First-principles data

TiSiO$_4$ (space group P2$_1$/c), (001) face, 9.5 Å thin film by HSE06 -> ionization energy 7.46 eV
In$_5$NP$_3$As (space group R3m), (11$\bar{2}$0) face, 4.1 Å thin film by TM -> ionization energy 5.43 eV
ordered Ge$_{0.2}$Si$_{0.8}$ (space group I4$_1$/amd), (101) face, 11.5-Å-thick slab passivated with hydrogen by PBEsol -> ionization energy 4.56 eV
Rb$_2$PbO$_3$ (space group Pnma), (110) face, 7.9 Å thin film by HSE06 -> ionization energy 5.16 eV
Li3YAs2, (10-10) film, about 11 Å thick (on the ordered crystal's own axes) by HSE06 -> ionization energy 4.16 eV
SrTlO$_2$Br (space group P2$_1$/m), (010) face, 8.7 Å thin film by r²SCAN -> ionization energy 5.79 eV
HfPo (space group P63/mmc), (10-10) surface, 6.4 Å film by HSE06 -> ionization energy 3.89 eV
RbAu2PSe4 (space group I222), (010) surface, 12.0 Å film by HSE06 -> ionization energy 5.86 eV
Ga4Se3S (space group Cm), sheet, 2 layers by rev-vdW-DF2 (remark: doubtful) -> ionization energy 5.85 eV
Cd$_2$ZnS$_2$Te (space group Imm2), (010) face, 8.4 Å thin film by LDA -> ionization energy 5.40 eV
CaCdI4 (space group C2/m), sheet, 1 layer by HSE06+D3 -> ionization energy 7.25 eV
Zn$_6$Se$_5$Te (space group P31m), (10$\bar{1}$0) face, 6.0 Å thin film by HSE06 -> ionization energy 6.34 eV
ordered Cs$_{0.2}$Rb$_{0.8}$I (space group R$\bar{3}$m), (11$\bar{2}$0) face, 10.4 Å thin film by LDA -> ionization energy 5.42 eV
NaAgF$_2$ (space group R$\bar{3}$m), (100) face, 13.6 Å thin film by LDA -> ionization energy 6.17 eV
ordered GaP$_{0.5}$Sb$_{0.5}$ (space group I$\bar{4}$2d), (110) face, 4.1 Å thin film by r²SCAN -> ionization energy 5.40 eV
Mo4Se7S (space group R3m), sheet, 2 layers by mBEEF (remark: doubtful) -> ionization energy 5.50 eV
NaSO2 (space group P2/c), (001) surface, 5.8 Å film by LDA -> ionization energy 4.51 eV
MoTe$_2$, ultrathin sheet by r²SCAN -> ionization energy 5.05 eV
ordered PtS$_{0.75}$Se$_{1.25}$, ultrathin sheet by rev-vdW-DF2 (remark: doubtful) -> ionization energy 5.73 eV
ordered In$_{0.2}$Al$_{0.8}$As$_{0.6}$Sb$_{0.4}$ (space group Cm), (010) face, 8.4 Å thin film by MS-B86bl -> ionization energy 5.15 eV
TlMnSbI$_6$ (space group P312), (11$\bar{2}$0) face, 3.8 Å thin film by PBEsol -> ionization energy 5.76 eV
KFeMo$_2$O$_8$ (space group P$\bar{3}$m1), (10$\bar{1}$0) face, 14.8 Å thin film by LDA+U -> ionization energy 5.37 eV
CdZn2Se2Te (space group P3m1), (11-20) surface, 4.2 Å film by r²SCAN -> ionization energy 5.91 eV
SnBiSbTe4, sheet by SG4 -> ionization energy 4.75 eV
ordered Hg$_{0.25}$Zn$_{0.75}$Te (space group Cm), (010) face, 10.9 Å thin film by PBEsol -> ionization energy 5.08 eV
BaAu$_2$SnS$_4$ (space group I222), (010) face, 11.5 Å thin film by r²SCAN -> ionization energy 6.11 eV
Pd2Se3, neutral Pd-on-Se antisite (3-fold site) in a sheet, 20-atom cell by LDA (remark: doubtful) -> ionization energy 4.99 eV
YI$_3$, ultrathin sheet by HSEsol -> ionization energy 7.31 eV
SrO (space group P6$_3$/mmc), (10$\bar{1}$1) face, 11.9 Å thin film by PBEsol -> ionization energy 4.47 eV
ordered Cd$_{0.2}$Zn$_{0.8}$O (space group I$\bar{4}$), (100) face, 14.7 Å thin film by PBEsol -> ionization energy 5.93 eV
Ga$_2$SiS (space group I$\bar{4}$2d), (110) face, 9.8 Å thin film by PBEsol -> ionization energy 5.14 eV
ordered GeSe$_{0.5}$Te$_{0.5}$ (space group R3m), ultrathin sheet, layer number N = 1 by HSE06 (remark: doubtful) -> ionization energy 4.22 eV